DFT results

| formula | case | functional | remark | result |
|---|---|---|---|---|
| amorphous SiO2 film surface with an areal OH density of 4.1/nm² | reaction O-H* + MoOCl4 → O-MoOCl3* + HCl at a full inhibitor layer of butylphosphonic acid (bound by BuPO3H2 + OH* → PC4H10O3* + H2O; 3.4 per nm²), less one molecule per cell,, 1.45 nm² of surface per supercell | optB88-vdW//r2SCAN+rVV10 | not checked against measurements; one patch of a glass that a learned potential made; the slab has a lower form | apparent barrier (transition state vs. separated reactants) 0.55 eV; reaction barrier from the adsorbed state 2.11 eV; ΔETS, inhibited minus uninhibited surface, each at its best site 0.97 eV; energy of the adsorbed products relative to the separated reactants -0.33 eV; ΔE_rxn (separated reactants → separated products) -0.12 eV |
| clean Ru(0001) | reaction RuO4 → RuO3* + O* at a full inhibitor layer of pivalic acid (bound by tBuCOOH → C5H9O2* + ½ H2; 3.8 per nm²), less one molecule per cell,, 1.57 nm² of surface per supercell | optB88-vdW//r2SCAN+rVV10 | not checked against measurements; an unconfirmed saddle; other bonds change too | apparent barrier (transition state vs. separated reactants) -4.57 eV; ΔETS, inhibited minus uninhibited surface, each at its best site -0.01 eV |